Computed values

Crystal & Space group & Functional & Result \\
\hline
Zr2PdPtSn2 intermetallic & P-4m2, tetragonal & r2SCAN & volume 21.5 Å^3/atom \\
chalcopyrite MgGeAs2 & - & r2SCAN & formation energy -0.36 eV atom⁻¹ \\
Sr6La2Al4O15 & Cc & HSE06 & calculated E_g^dir 5.57 eV; ρ_calc 5.01 g/cm^3; energy relative to competing phases 30 meV atom⁻¹ \\
NOF & Pnma & HSE06 & calculated energy gap 4.73 eV \\
SrCa3Al4Ge4 & P-6m2 & r2SCAN & volume 23.4 Å^3/atom \\
Ca3Sc2S5 & C2/m & r²SCAN+rVV10 & volume 20.3 Å^3/atom \\
BaMg2Cd4 & Pnma & r2SCAN & magnetic moment per atom 0.00 Bohr magnetons per atom \\
titanium tin oxide (Ti3SnO7) & P21/m, monoclinic & r²SCANh, of the electrons alone, at long wavelengths & refractive index anisotropy (Δn) 0.086; refractive index n 2.413 \\